Relaxed structures from a DFT study of C on N's site next to Mg on B's site in BN (F-43m)

They can include metastable forms, forms that only their symmetry keeps from distorting, and reference structures, such as a clean host or a free molecule. Many lattices were held, and may come from another functional. Learned potentials proposed many of the starting structures, and made any amorphous part.

A supercell with the defect (47 B, 1 C, 1 Mg and 47 N atoms, charge -1, net moment 1 μB), relaxed in r2SCAN:
96
Lattice="7.2196 -3.6098 3.6098 7.2196 -1.8049 -5.4147 0 9.0245 -1.8049" pbc="T T T"
N 6.324 6.311 -6.313
B 7.223 -1.802 -5.409
B 7.22 1.807 -5.403
B 9.018 3.6 -5.405
B 7.231 5.409 -5.421
B 5.414 7.217 -5.412
N 8.122 -0.9 -4.505
N 6.315 0.903 -4.509
N 9.931 0.893 -4.495
N 8.124 2.696 -4.502
N 11.733 2.662 -4.467
N 6.325 4.484 -4.539
N 9.896 4.501 -4.474
N 4.517 6.319 -4.516
B 10.799 -3.594 -3.577
B 9.033 -1.804 -3.622
B 7.212 -0.005 -3.604
B 10.835 -0.007 -3.604
B 5.405 1.815 -3.621
B 9.026 1.795 -3.6
B 12.638 1.785 -3.59
B 7.22 3.598 -3.612
B 10.825 3.596 -3.594
B 5.45 5.389 -3.635
B 9.015 5.406 -3.604
B 3.582 7.26 -3.642
N 6.452 6.173 -2.843
N 8.152 -2.709 -2.737
N 11.735 -2.693 -2.691
N 6.311 -0.906 -2.708
N 9.93 -0.902 -2.707
N 13.544 -0.877 -2.68
N 4.504 0.937 -2.742
N 8.119 0.896 -2.702
N 11.738 0.89 -2.696
N 6.315 2.703 -2.709
N 9.931 2.69 -2.699
N 4.515 4.495 -2.723
N 8.138 4.475 -2.71
N 11.729 4.51 -2.707
N 2.704 6.327 -2.727
B 12.631 -3.611 -1.805
B 7.235 -1.84 -1.825
B 10.83 -1.8 -1.805
B 5.374 0.023 -1.829
B 9.021 -0.005 -1.8
B 12.642 -0.003 -1.803
B 3.596 1.818 -1.813
B 7.211 1.799 -1.8
B 10.835 1.799 -1.799
B 1.796 3.605 -1.796
B 5.412 3.61 -1.804
B 9.018 3.598 -1.817
B 3.58 5.383 -1.821
B 7.236 5.385 -1.837
B 1.816 7.224 -1.81
N 4.365 -0.757 -1.05
N 9.919 -2.704 -0.908
N 8.121 -0.906 -0.9
N 11.731 -0.898 -0.908
N 2.672 0.94 -0.907
N 6.31 0.902 -0.899
N 9.93 0.901 -0.903
N 0.919 2.71 -0.866
N 4.509 2.707 -0.901
N 8.121 2.699 -0.906
N 2.678 4.475 -0.892
N 6.331 4.492 -0.901
N 9.891 4.516 -0.941
N 0.916 6.317 -0.903
C 4.319 6.114 -0.699
B 10.815 -3.601 -0.014
Mg 5.377 -1.828 0.021
B 9.014 -1.803 -0.002
B 3.582 0.031 -0.041
B 7.235 0.019 0.035
B 10.83 0 -0.005
B 1.798 1.817 0.012
B 5.414 1.801 0.002
B 9.032 1.816 -0.001
B 3.605 3.595 0.014
B 7.223 3.603 -0.003
B 5.43 5.374 0.041
N 8.114 -2.702 0.896
N 2.704 -0.884 0.891
N 9.92 -0.897 0.899
N 4.517 0.906 0.9
N 8.152 0.931 0.904
N 6.324 2.702 0.908
N 8.123 4.514 0.9
N 6.451 -0.768 1.046
B 9.006 -3.597 1.792
B 7.236 -1.773 1.834
B 5.45 0.024 1.83
B 7.231 1.811 1.81
N 6.331 -2.71 2.728

A supercell with the defect (47 B, 1 C, 1 Mg and 47 N atoms, charge -1, net moment 1 μB), relaxed in HSE06:
96
Lattice="7.2196 -3.6098 3.6098 7.2196 -1.8049 -5.4147 0 9.0245 -1.8049" pbc="T T T"
N 6.324 6.311 -6.313
B 7.224 -1.803 -5.408
B 7.22 1.807 -5.404
B 9.018 3.601 -5.405
B 7.231 5.409 -5.421
B 5.414 7.217 -5.412
N 8.122 -0.899 -4.505
N 6.315 0.904 -4.509
N 9.931 0.894 -4.496
N 8.124 2.697 -4.502
N 11.734 2.662 -4.467
N 6.324 4.484 -4.539
N 9.896 4.503 -4.474
N 4.516 6.319 -4.516
B 10.795 -3.592 -3.573
B 9.033 -1.803 -3.622
B 7.212 -0.004 -3.604
B 10.835 -0.006 -3.604
B 5.406 1.816 -3.621
B 9.026 1.796 -3.6
B 12.638 1.785 -3.589
B 7.22 3.598 -3.612
B 10.825 3.596 -3.595
B 5.449 5.387 -3.636
B 9.014 5.406 -3.603
B 3.581 7.259 -3.644
N 6.454 6.17 -2.845
N 8.152 -2.709 -2.737
N 11.734 -2.692 -2.691
N 6.311 -0.906 -2.708
N 9.93 -0.902 -2.707
N 13.544 -0.876 -2.68
N 4.504 0.937 -2.743
N 8.119 0.897 -2.702
N 11.738 0.89 -2.696
N 6.315 2.703 -2.709
N 9.931 2.69 -2.699
N 4.515 4.495 -2.723
N 8.138 4.475 -2.71
N 11.729 4.51 -2.707
N 2.704 6.327 -2.727
B 12.632 -3.611 -1.805
B 7.237 -1.839 -1.826
B 10.83 -1.8 -1.804
B 5.375 0.025 -1.831
B 9.021 -0.005 -1.8
B 12.642 -0.003 -1.803
B 3.596 1.818 -1.813
B 7.211 1.799 -1.801
B 10.835 1.799 -1.799
B 1.795 3.604 -1.797
B 5.412 3.61 -1.804
B 9.018 3.597 -1.817
B 3.576 5.379 -1.824
B 7.238 5.383 -1.836
B 1.816 7.224 -1.81
N 4.363 -0.755 -1.052
N 9.919 -2.704 -0.908
N 8.121 -0.905 -0.9
N 11.73 -0.897 -0.908
N 2.672 0.94 -0.907
N 6.31 0.902 -0.9
N 9.93 0.901 -0.904
N 0.919 2.71 -0.866
N 4.509 2.707 -0.901
N 8.122 2.698 -0.906
N 2.678 4.475 -0.893
N 6.331 4.492 -0.9
N 9.891 4.516 -0.941
N 0.916 6.318 -0.903
C 4.316 6.111 -0.696
B 10.815 -3.602 -0.013
Mg 5.378 -1.827 0.02
B 9.014 -1.803 -0.002
B 3.581 0.033 -0.04
B 7.237 0.021 0.034
B 10.83 -0.001 -0.005
B 1.799 1.817 0.013
B 5.414 1.802 0.002
B 9.032 1.816 -0.002
B 3.606 3.595 0.014
B 7.224 3.603 -0.002
B 5.432 5.37 0.045
N 8.114 -2.702 0.897
N 2.704 -0.883 0.892
N 9.92 -0.897 0.898
N 4.517 0.906 0.9
N 8.152 0.931 0.904
N 6.324 2.702 0.908
N 8.123 4.513 0.901
N 6.453 -0.766 1.049
B 9.007 -3.598 1.793
B 7.238 -1.774 1.836
B 5.449 0.026 1.832
B 7.231 1.811 1.81
N 6.331 -2.71 2.728

A supercell with the defect (47 B, 1 C, 1 Mg and 47 N atoms, charge -1, net moment 1 μB), relaxed in PBEsol:
96
Lattice="7.2196 -3.6098 3.6098 7.2196 -1.8049 -5.4147 0 9.0245 -1.8049" pbc="T T T"
N 6.324 6.311 -6.312
B 7.224 -1.803 -5.408
B 7.22 1.807 -5.404
B 9.018 3.6 -5.405
B 7.231 5.409 -5.42
B 5.414 7.217 -5.412
N 8.122 -0.899 -4.504
N 6.315 0.904 -4.509
N 9.932 0.893 -4.495
N 8.124 2.697 -4.502
N 11.733 2.661 -4.466
N 6.324 4.484 -4.539
N 9.895 4.501 -4.473
N 4.516 6.319 -4.516
B 10.797 -3.592 -3.576
B 9.034 -1.803 -3.622
B 7.212 -0.004 -3.605
B 10.835 -0.006 -3.604
B 5.406 1.817 -3.622
B 9.026 1.796 -3.6
B 12.639 1.784 -3.589
B 7.219 3.599 -3.612
B 10.825 3.596 -3.595
B 5.447 5.388 -3.635
B 9.013 5.407 -3.603
B 3.581 7.258 -3.643
N 6.455 6.17 -2.846
N 8.153 -2.708 -2.737
N 11.734 -2.692 -2.691
N 6.311 -0.906 -2.708
N 9.93 -0.902 -2.707
N 13.544 -0.876 -2.68
N 4.504 0.937 -2.743
N 8.119 0.897 -2.702
N 11.738 0.89 -2.696
N 6.315 2.703 -2.709
N 9.931 2.69 -2.699
N 4.515 4.495 -2.723
N 8.138 4.474 -2.709
N 11.729 4.51 -2.707
N 2.704 6.327 -2.727
B 12.631 -3.611 -1.805
B 7.236 -1.837 -1.826
B 10.829 -1.8 -1.804
B 5.378 0.025 -1.831
B 9.021 -0.005 -1.801
B 12.641 -0.003 -1.802
B 3.596 1.818 -1.813
B 7.211 1.799 -1.801
B 10.835 1.799 -1.799
B 1.794 3.603 -1.798
B 5.412 3.611 -1.804
B 9.018 3.597 -1.817
B 3.579 5.382 -1.824
B 7.237 5.384 -1.833
B 1.816 7.224 -1.81
N 4.362 -0.753 -1.054
N 9.919 -2.704 -0.908
N 8.12 -0.905 -0.901
N 11.73 -0.897 -0.908
N 2.671 0.94 -0.907
N 6.311 0.902 -0.9
N 9.93 0.901 -0.904
N 0.919 2.711 -0.865
N 4.509 2.707 -0.901
N 8.122 2.698 -0.906
N 2.678 4.474 -0.892
N 6.331 4.492 -0.9
N 9.891 4.516 -0.942
N 0.916 6.317 -0.903
C 4.314 6.11 -0.695
B 10.815 -3.602 -0.013
Mg 5.376 -1.828 0.021
B 9.014 -1.803 -0.002
B 3.582 0.032 -0.039
B 7.236 0.02 0.032
B 10.829 -0.001 -0.005
B 1.798 1.818 0.014
B 5.414 1.802 0.002
B 9.033 1.817 -0.003
B 3.606 3.596 0.014
B 7.224 3.603 -0.002
B 5.432 5.373 0.043
N 8.114 -2.702 0.897
N 2.704 -0.883 0.891
N 9.919 -0.897 0.898
N 4.517 0.905 0.9
N 8.152 0.931 0.903
N 6.324 2.702 0.908
N 8.124 4.513 0.901
N 6.454 -0.765 1.05
B 9.007 -3.598 1.793
B 7.237 -1.776 1.835
B 5.447 0.025 1.831
B 7.231 1.81 1.811
N 6.331 -2.71 2.728

A supercell with the defect (47 B, 1 C, 1 Mg and 47 N atoms, charge -1, net moment 1 μB), relaxed in RPBE:
96
Lattice="7.2196 -3.6098 3.6098 7.2196 -1.8049 -5.4147 0 9.0245 -1.8049" pbc="T T T"
N 6.324 6.311 -6.312
B 7.224 -1.803 -5.408
B 7.22 1.807 -5.404
B 9.018 3.6 -5.405
B 7.232 5.409 -5.42
B 5.414 7.218 -5.412
N 8.122 -0.899 -4.505
N 6.315 0.903 -4.509
N 9.931 0.893 -4.495
N 8.124 2.696 -4.502
N 11.733 2.661 -4.466
N 6.325 4.484 -4.539
N 9.896 4.501 -4.473
N 4.517 6.319 -4.516
B 10.798 -3.594 -3.576
B 9.034 -1.803 -3.622
B 7.212 -0.004 -3.604
B 10.835 -0.006 -3.604
B 5.406 1.817 -3.622
B 9.026 1.796 -3.6
B 12.639 1.784 -3.589
B 7.22 3.599 -3.612
B 10.825 3.596 -3.595
B 5.448 5.389 -3.635
B 9.014 5.407 -3.603
B 3.582 7.258 -3.643
N 6.454 6.171 -2.845
N 8.153 -2.708 -2.737
N 11.734 -2.693 -2.691
N 6.311 -0.906 -2.708
N 9.93 -0.902 -2.707
N 13.544 -0.876 -2.68
N 4.504 0.937 -2.743
N 8.119 0.897 -2.702
N 11.738 0.89 -2.696
N 6.315 2.703 -2.709
N 9.931 2.69 -2.699
N 4.515 4.496 -2.723
N 8.138 4.475 -2.709
N 11.729 4.51 -2.707
N 2.705 6.328 -2.727
B 12.631 -3.611 -1.806
B 7.236 -1.837 -1.825
B 10.829 -1.8 -1.804
B 5.377 0.025 -1.83
B 9.02 -0.005 -1.801
B 12.641 -0.003 -1.802
B 3.596 1.818 -1.813
B 7.211 1.799 -1.801
B 10.835 1.799 -1.799
B 1.794 3.603 -1.798
B 5.412 3.611 -1.803
B 9.018 3.597 -1.817
B 3.58 5.382 -1.822
B 7.237 5.384 -1.834
B 1.817 7.224 -1.81
N 4.364 -0.754 -1.052
N 9.919 -2.703 -0.908
N 8.12 -0.905 -0.901
N 11.73 -0.897 -0.908
N 2.671 0.94 -0.907
N 6.311 0.902 -0.9
N 9.93 0.901 -0.904
N 0.919 2.71 -0.866
N 4.509 2.707 -0.901
N 8.122 2.698 -0.906
N 2.678 4.474 -0.892
N 6.331 4.493 -0.9
N 9.891 4.517 -0.941
N 0.917 6.318 -0.904
C 4.314 6.109 -0.694
B 10.815 -3.602 -0.013
Mg 5.374 -1.83 0.023
B 9.014 -1.803 -0.002
B 3.582 0.032 -0.039
B 7.236 0.02 0.032
B 10.83 -0.001 -0.005
B 1.798 1.817 0.013
B 5.414 1.802 0.002
B 9.033 1.817 -0.002
B 3.606 3.595 0.014
B 7.224 3.603 -0.002
B 5.431 5.374 0.042
N 8.113 -2.702 0.897
N 2.705 -0.884 0.891
N 9.919 -0.897 0.898
N 4.517 0.905 0.9
N 8.152 0.931 0.903
N 6.324 2.702 0.908
N 8.124 4.513 0.901
N 6.453 -0.766 1.048
B 9.007 -3.598 1.793
B 7.236 -1.775 1.835
B 5.447 0.025 1.831
B 7.231 1.81 1.81
N 6.331 -2.71 2.727
